Calculated properties

Formula & Symmetry & Method & Result \\
\hline
intermetallic PtCo2Ni & P4/mmm & PBE & density of electronic states g(E) within roughly 0.2 eV on either side of the Fermi level 1.049 states/eV per atom; mean Fermi velocity ⟨v_F⟩ 3.207 10⁵ m/s; spin polarisation in the vicinity of the Fermi level -67.91 %; maximum atom-resolved spin moment 1.806 Bohr magnetons; polarization-averaged intraband plasma energy 6.539 eV; unscreened plasma energy in the basal plane 6.536 eV \\
Zr2SiAs & Pmn2_1 & PBE+rVV10L & cell volume per atom 18 Å^3/atom \\